CaO [P6₃/mmc, No. 194]
functional: r2SCAN shifted to the HSE06 gap
onset of direct absorption at 1 per μm: 5.48 eV
calculated onset above band gap: 0.38 eV
onset of direct absorption at 10 per μm: 5.79 eV
direct absorption at 589 nm: 0.00 per μm
efficiency of an ideal solar cell 0.5 μm thick by direct absorption: 0.0 %

NaNbAs2O7 [P1]
functional: r2SCAN shifted to the HSE06 gap
onset of direct absorption at 1 per μm: 4.50 eV
calculated onset above band gap: 0.12 eV
onset of direct absorption at 10 per μm: 4.52 eV
direct absorption at 589 nm: 0.00 per μm
efficiency of an ideal solar cell 0.5 μm thick by direct absorption: 0.0 %

C4H4N6 [Fdd2]
functional: r2SCAN+rVV10 shifted to the HSE06 gap
onset of direct absorption at 1 per μm: 5.63 eV
calculated onset above band gap: 0.00 eV
onset of direct absorption at 10 per μm: 5.67 eV
direct absorption at 589 nm: 0.00 per μm
efficiency of an ideal solar cell 0.5 μm thick by direct absorption: 0.0 %

SrMnSi₂O₆ [C2/c, No. 15]
functional: r2SCAN+U shifted to the HSE06 gap
onset of direct absorption at 1 per μm: 5.85 eV
calculated onset above band gap: 1.08 eV
onset of direct absorption at 10 per μm: 7.48 eV
direct absorption at 589 nm: 0.00 per μm
efficiency of an ideal solar cell 0.5 μm thick by direct absorption: 0.0 %

C₁₆H₂₈N₁₀O₁₀Zn [P-1, No. 2]
functional: r2SCAN+rVV10 shifted to the HSE06 gap
onset of direct absorption at 1 per μm: 5.20 eV
calculated onset above band gap: 0.19 eV
onset of direct absorption at 10 per μm: 5.82 eV
direct absorption at 589 nm: 0.00 per μm
efficiency of an ideal solar cell 0.5 μm thick by direct absorption: 0.0 %

C₂₃H₂₂BrN₃O₃ [P1, No. 1]
functional: r2SCAN+rVV10 shifted to the HSE06 gap
onset of direct absorption at 1 per μm: 4.44 eV
calculated onset above band gap: 0.06 eV
onset of direct absorption at 10 per μm: 5.40 eV
direct absorption at 589 nm: 0.00 per μm
efficiency of an ideal solar cell 0.5 μm thick by direct absorption: 0.0 %

BaCdGa₄O₈ [Imm2, No. 44]
functional: r2SCAN shifted to the HSE06 gap
onset of direct absorption at 1 per μm: 4.14 eV
calculated onset above band gap: 0.09 eV
onset of direct absorption at 10 per μm: 4.76 eV
direct absorption at 589 nm: 0.00 per μm
efficiency of an ideal solar cell 0.5 μm thick by direct absorption: 0.0 %

Rb₃Na₂NpO₆ [C2/m, No. 12]
functional: r2SCAN shifted to the HSE06 gap + SOC
onset of direct absorption at 1 per μm: 3.01 eV
calculated onset above band gap: 0.08 eV
onset of direct absorption at 10 per μm: 4.63 eV
direct absorption at 589 nm: 0.00 per μm
efficiency of an ideal solar cell 0.5 μm thick by direct absorption: 3.4 %

Cs₃CdH₅ [I4/mcm, No. 140]
functional: r2SCAN shifted to the HSE06 gap
onset of direct absorption at 1 per μm: 3.84 eV
calculated onset above band gap: 0.21 eV
onset of direct absorption at 10 per μm: 4.86 eV
direct absorption at 589 nm: 0.00 per μm
efficiency of an ideal solar cell 0.5 μm thick by direct absorption: 0.3 %

α′-Ga₂S₃ [Cc, No. 9]
functional: r2SCAN shifted to the HSE06 gap
onset of direct absorption at 1 per μm: 3.11 eV
calculated onset above band gap: 0.17 eV
onset of direct absorption at 10 per μm: 4.16 eV
direct absorption at 589 nm: 0.00 per μm
efficiency of an ideal solar cell 0.5 μm thick by direct absorption: 3.6 %

C₂₂H₃₀MgO₁₀ [P-1, No. 2]
functional: r2SCAN+rVV10 shifted to the HSE06 gap
onset of direct absorption at 1 per μm: 4.52 eV
calculated onset above band gap: 0.05 eV
onset of direct absorption at 10 per μm: 4.62 eV
direct absorption at 589 nm: 0.00 per μm
efficiency of an ideal solar cell 0.5 μm thick by direct absorption: 0.0 %

PdC₁₀N₂H₈I₂Cl₂ [P-1, No. 2]
functional: r2SCAN+rVV10 shifted to the HSE06 gap
onset of direct absorption at 1 per μm: 4.03 eV
calculated onset above band gap: 0.39 eV
onset of direct absorption at 10 per μm: 4.84 eV
direct absorption at 589 nm: 0.00 per μm
efficiency of an ideal solar cell 0.5 μm thick by direct absorption: 0.2 %

CsSi2BO6 [I41/acd]
functional: r2SCAN shifted to the HSE06 gap
onset of direct absorption at 1 per μm: 8.31 eV
calculated onset above band gap: 1.14 eV
onset of direct absorption at 10 per μm: 9.09 eV
direct absorption at 589 nm: 0.00 per μm
efficiency of an ideal solar cell 0.5 μm thick by direct absorption: 0.0 %

HfHSBr [R3m, No. 160]
functional: r2SCAN+rVV10 shifted to the HSE06 gap
onset of direct absorption at 1 per μm: 3.32 eV
calculated onset above band gap: 0.24 eV
onset of direct absorption at 10 per μm: 3.37 eV
direct absorption at 589 nm: 0.00 per μm
efficiency of an ideal solar cell 0.5 μm thick by direct absorption: 2.0 %

Rb2AgPuCl6 [I4/m]
functional: r2SCAN+rVV10 shifted to the HSE06 gap
onset of direct absorption at 1 per μm: 3.65 eV
calculated onset above band gap: 0.33 eV
onset of direct absorption at 10 per μm: 5.17 eV
direct absorption at 589 nm: 0.00 per μm
efficiency of an ideal solar cell 0.5 μm thick by direct absorption: 0.5 %

C16H14ClNO [P21]
functional: r2SCAN+rVV10 shifted to the HSE06 gap
onset of direct absorption at 1 per μm: 5.06 eV
calculated onset above band gap: 0.06 eV
onset of direct absorption at 10 per μm: 5.08 eV
direct absorption at 589 nm: 0.00 per μm
efficiency of an ideal solar cell 0.5 μm thick by direct absorption: 0.0 %

Cs₃KCdCl₆ [R-3c, No. 167]
functional: r2SCAN+rVV10 shifted to the HSE06 gap
onset of direct absorption at 1 per μm: 5.79 eV
calculated onset above band gap: 0.19 eV
onset of direct absorption at 10 per μm: 6.25 eV
direct absorption at 589 nm: 0.00 per μm
efficiency of an ideal solar cell 0.5 μm thick by direct absorption: 0.0 %

CsCeCo₂F₈ [R-3, No. 148]
functional: r2SCAN+U shifted to the HSE06 gap
onset of direct absorption at 1 per μm: 4.29 eV
calculated onset above band gap: 0.31 eV
onset of direct absorption at 10 per μm: 8.65 eV
direct absorption at 589 nm: 0.00 per μm
efficiency of an ideal solar cell 0.5 μm thick by direct absorption: 0.0 %

Ba2SrWO6 [C2/m]
functional: r2SCAN shifted to the HSE06 gap
onset of direct absorption at 1 per μm: 4.79 eV
calculated onset above band gap: 0.47 eV
onset of direct absorption at 10 per μm: 4.98 eV
direct absorption at 589 nm: 0.00 per μm
efficiency of an ideal solar cell 0.5 μm thick by direct absorption: 0.0 %

C₁₁H₁₅N₃O₃ [P-1, No. 2]
functional: r2SCAN+rVV10 shifted to the HSE06 gap
onset of direct absorption at 1 per μm: 3.87 eV
calculated onset above band gap: 0.08 eV
onset of direct absorption at 10 per μm: 4.10 eV
direct absorption at 589 nm: 0.00 per μm
efficiency of an ideal solar cell 0.5 μm thick by direct absorption: 0.2 %

CsMgPdF₅ [Imma, No. 74]
functional: r2SCAN shifted to the HSE06 gap
onset of direct absorption at 1 per μm: 4.42 eV
calculated onset above band gap: 1.30 eV
onset of direct absorption at 10 per μm: 7.11 eV
direct absorption at 589 nm: 0.00 per μm
efficiency of an ideal solar cell 0.5 μm thick by direct absorption: 0.8 %

BaTaSbO₆ [P-31c, No. 163]
functional: r2SCAN shifted to the HSE06 gap
onset of direct absorption at 1 per μm: 5.16 eV
calculated onset above band gap: 0.54 eV
onset of direct absorption at 10 per μm: 5.68 eV
direct absorption at 589 nm: 0.00 per μm
efficiency of an ideal solar cell 0.5 μm thick by direct absorption: 0.0 %

Fe2TiO5 [Cmcm]
functional: r2SCAN+U shifted to the HSE06 gap
onset of direct absorption at 1 per μm: 3.66 eV
calculated onset above band gap: 0.10 eV
onset of direct absorption at 10 per μm: 3.89 eV
direct absorption at 589 nm: 0.00 per μm
efficiency of an ideal solar cell 0.5 μm thick by direct absorption: 0.7 %

RbVO2(SO4) [P212121]
functional: r2SCAN shifted to the HSE06 gap
onset of direct absorption at 1 per μm: 3.18 eV
calculated onset above band gap: 0.03 eV
onset of direct absorption at 10 per μm: 3.64 eV
direct absorption at 589 nm: 0.00 per μm
efficiency of an ideal solar cell 0.5 μm thick by direct absorption: 2.7 %

C₂H₁₀N₁₂O [P-1, No. 2]
functional: r2SCAN+rVV10 shifted to the HSE06 gap
onset of direct absorption at 1 per μm: 4.93 eV
calculated onset above band gap: 0.30 eV
onset of direct absorption at 10 per μm: 4.98 eV
direct absorption at 589 nm: 0.00 per μm
efficiency of an ideal solar cell 0.5 μm thick by direct absorption: 0.0 %

Rb₄EuBr₆ [R-3c, No. 167]
functional: r2SCAN+rVV10 shifted to the HSE06 gap
onset of direct absorption at 1 per μm: 3.74 eV
calculated onset above band gap: 0.67 eV
onset of direct absorption at 10 per μm: 4.27 eV
direct absorption at 589 nm: 0.00 per μm
efficiency of an ideal solar cell 0.5 μm thick by direct absorption: 0.9 %

C₁₅H₁₃ClN₄O₄ [P-1, No. 2]
functional: r2SCAN+rVV10 shifted to the HSE06 gap
onset of direct absorption at 1 per μm: 3.71 eV
calculated onset above band gap: 0.08 eV
onset of direct absorption at 10 per μm: 3.86 eV
direct absorption at 589 nm: 0.00 per μm
efficiency of an ideal solar cell 0.5 μm thick by direct absorption: 0.5 %

CsRb₃K₂F₆ [C2/m, No. 12]
functional: r2SCAN shifted to the HSE06 gap
onset of direct absorption at 1 per μm: 7.75 eV
calculated onset above band gap: 0.17 eV
onset of direct absorption at 10 per μm: 8.71 eV
direct absorption at 589 nm: 0.00 per μm
efficiency of an ideal solar cell 0.5 μm thick by direct absorption: 0.0 %

perovskite PrCrO₃
functional: r2SCAN+U shifted to the HSE06 gap
remark: 4f levels left out
onset of direct absorption at 1 per μm: 4.67 eV
calculated onset above band gap: 0.27 eV
onset of direct absorption at 10 per μm: 5.25 eV
direct absorption at 589 nm: 0.00 per μm
efficiency of an ideal solar cell 0.5 μm thick by direct absorption: 0.0 %

CH3LiO3 [Pna21]
functional: r2SCAN+rVV10 shifted to the HSE06 gap
onset of direct absorption at 1 per μm: 7.27 eV
calculated onset above band gap: 0.05 eV
onset of direct absorption at 10 per μm: 7.65 eV
direct absorption at 589 nm: 0.00 per μm
efficiency of an ideal solar cell 0.5 μm thick by direct absorption: 0.0 %

Cs₂AuHCl₆ [I4/mmm, No. 139]
functional: r2SCAN+rVV10 shifted to the HSE06 gap
onset of direct absorption at 1 per μm: 2.96 eV
calculated onset above band gap: 0.21 eV
onset of direct absorption at 10 per μm: 3.20 eV
direct absorption at 589 nm: 0.00 per μm
efficiency of an ideal solar cell 0.5 μm thick by direct absorption: 5.1 %

(ClF₂)(AsF₆) [C2/c, No. 15]
functional: r2SCAN+rVV10 shifted to the HSE06 gap
onset of direct absorption at 1 per μm: 5.87 eV
calculated onset above band gap: 0.16 eV
onset of direct absorption at 10 per μm: 6.44 eV
direct absorption at 589 nm: 0.00 per μm
efficiency of an ideal solar cell 0.5 μm thick by direct absorption: 0.0 %